DFT results

formula	space group	theory	result
CuS6Tl2	C2/c	r²SCAN+rVV10	Fermi-level DOS projected onto Tl 6s orbitals (per eV per Tl atom) 0.034; Fermi-level DOS projected onto Tl 6p orbitals (per eV per Tl atom) 0.057; Fermi-level DOS projected onto Cu 3d orbitals (per eV per Cu atom) 0.47; Fermi-level DOS projected onto S 3p orbitals (per eV per S atom) 0.35
SrCaZn2Bi4	I4mm	r²SCAN+rVV10	Fermi-level DOS projected onto Sr 4d orbitals (per eV per Sr atom) 0.17; Fermi-level DOS projected onto Ca 3d orbitals (per eV per Ca atom) 0.16; Fermi-level DOS projected onto Zn 3d orbitals (per eV per Zn atom) 0.002; Fermi-level DOS projected onto Bi 6s orbitals (per eV per Bi atom) 0.009; Fermi-level DOS projected onto Bi 6p orbitals (per eV per Bi atom) 0.21
In2PtSc3	Cmmm	r²SCAN	Fermi-level DOS projected onto Sc 3d orbitals (per eV per Sc atom) 0.86; Fermi-level DOS projected onto Pt 5d orbitals (per eV per Pt atom) 0.22; Fermi-level DOS projected onto In 5s orbitals (per eV per In atom) 0.037; Fermi-level DOS projected onto In 5p orbitals (per eV per In atom) 0.28
CaCuNi2	R-3m	r²SCAN	Fermi-level DOS projected onto Ca 3d orbitals (per eV per Ca atom) 0.16; Fermi-level DOS projected onto Ni 3d orbitals (per eV per Ni atom) 0.82; Fermi-level DOS projected onto Cu 3d orbitals (per eV per Cu atom) 0.12
BiCLa4Sn	Cmcm	r²SCAN	Fermi-level DOS projected onto Bi 6p orbitals (per eV per Bi atom) 0.060
Mn3Nb2Ru	P63/mmc	r²SCAN	Fermi-level DOS projected onto Nb 4d orbitals (per eV per Nb atom) 1.04; Fermi-level DOS projected onto Mn 3d orbitals (per eV per Mn atom) 0.53; Fermi-level DOS projected onto Ru 4d orbitals (per eV per Ru atom) 0.50
Ce2N5TiZr	Cmc21	r²SCAN	Fermi-level DOS projected onto Ce 5d orbitals (per eV per Ce atom) 0.10; Fermi-level DOS projected onto Ce 4f orbitals (per eV per Ce atom) 2.02; Fermi-level DOS projected onto Zr 4d orbitals (per eV per Zr atom) 0.11; Fermi-level DOS projected onto Ti 3d orbitals (per eV per Ti atom) 0.029; Fermi-level DOS projected onto N 2p orbitals (per eV per N atom) 0.018
BiC2NiSc4	P-6m2	r²SCAN	Fermi-level DOS projected onto Sc 3d orbitals (per eV per Sc atom) 0.44; Fermi-level DOS projected onto Ni 3d orbitals (per eV per Ni atom) 0.30; Fermi-level DOS projected onto C 2p orbitals (per eV per C atom) 0.022; Fermi-level DOS projected onto Bi 6s orbitals (per eV per Bi atom) 0.014; Fermi-level DOS projected onto Bi 6p orbitals (per eV per Bi atom) 0.25